| crystal | space group | theory | remark | result | experimental value |
|---|---|---|---|---|---|
| 6H-ZnS | P63mc | r2SCAN | - | pressure coefficient of the band gap dE_g/dP 58.8 meV/GPa; calculated band gap volume deformation potential -4.62 eV; calculated V(∂E$_g$^dir/∂V) -4.62 eV; bulk modulus 78.5 GPa | ZnS (phase not stated): pressure slope of the gap 57 meV/GPa (direct gap); ZnS (zincblende, F-43m): bulk modulus 77 GPa |
| C3H9F6N3O2V2 | P2221 | r2SCAN+U+rVV10 | - | pressure coefficient of the band gap dE_g/dP -5.6 meV/GPa; calculated band gap volume deformation potential 0.12 eV; calculated V(∂E$_g$^dir/∂V) 0.11 eV; logarithmic volume derivative of the magnetic moment 0.02; bulk modulus 21.1 GPa | - |
| BiF$_6$Mg | P$\bar{3}$1c | r2SCAN | - | pressure coefficient of the band gap dE_g/dP -7.2 meV/GPa; calculated band gap volume deformation potential 0.23 eV; calculated V(∂E$_g$^dir/∂V) 0.03 eV; logarithmic volume derivative of the magnetic moment 0.18; bulk modulus 32.1 GPa | - |
| AgF$_6$Nb | C2/m | r2SCAN | - | pressure coefficient of the band gap dE_g/dP 210 meV/GPa; calculated band gap volume deformation potential -0.64 eV; calculated V(∂E$_g$^dir/∂V) -0.38 eV; bulk modulus 3.0 GPa | - |
| CaO$_9$Ru$_2$Sr$_3$ | P2$_1$/c | r2SCAN | - | pressure coefficient of the band gap dE_g/dP -5.2 meV/GPa; calculated band gap volume deformation potential 0.71 eV; calculated V(∂E$_g$^dir/∂V) 0.64 eV; logarithmic volume derivative of the magnetic moment 0.39; bulk modulus 138 GPa | - |
| CaYCuS3 | Cmcm | r2SCAN | - | pressure coefficient of the band gap dE_g/dP -8.7 meV/GPa; calculated band gap volume deformation potential 0.53 eV; calculated V(∂E$_g$^dir/∂V) -0.41 eV; bulk modulus 60.9 GPa | - |
| ordered Cd$_{0.2}$Zn$_{0.8}$S | P3m1 | r2SCAN | - | pressure coefficient of the band gap dE_g/dP 20.8 meV/GPa; calculated band gap volume deformation potential -1.51 eV; calculated V(∂E$_g$^dir/∂V) -1.51 eV; bulk modulus 72.8 GPa | - |
| CoO$_6$TeW | P2$_1$2$_1$2 | r2SCAN+U+rVV10 | - | pressure coefficient of the band gap dE_g/dP -34.3 meV/GPa; calculated band gap volume deformation potential 2.36 eV; calculated V(∂E$_g$^dir/∂V) 2.70 eV; logarithmic volume derivative of the magnetic moment 0.04; bulk modulus 68.8 GPa | - |
| Ca$_2$InO$_6$Ru | C2/m | r2SCAN | - | pressure coefficient of the band gap dE_g/dP 4.0 meV/GPa; calculated band gap volume deformation potential -0.66 eV; calculated V(∂E$_g$^dir/∂V) -0.52 eV; logarithmic volume derivative of the magnetic moment 0.10; bulk modulus 164 GPa | - |
| NdP3O9 | C2221 | r2SCAN | 4f levels left out | pressure coefficient of the band gap dE_g/dP 44.4 meV/GPa; calculated band gap volume deformation potential -3.30 eV; calculated V(∂E$_g$^dir/∂V) -3.28 eV; bulk modulus 74.3 GPa | - |
| AgCo$_2$F$_6$ | P$\bar{1}$ | r2SCAN+U | - | pressure coefficient of the band gap dE_g/dP 16.1 meV/GPa; calculated band gap volume deformation potential -1.12 eV; calculated V(∂E$_g$^dir/∂V) -1.73 eV; logarithmic volume derivative of the magnetic moment 0.04; bulk modulus 69.6 GPa | - |
| melilite-type Ba$_2$CuGe$_2$O$_7$ | - | r2SCAN | - | pressure coefficient of the band gap dE_g/dP -7.6 meV/GPa; calculated band gap volume deformation potential 0.62 eV; calculated V(∂E$_g$^dir/∂V) 0.60 eV; logarithmic volume derivative of the magnetic moment 0.02; bulk modulus 81.5 GPa | - |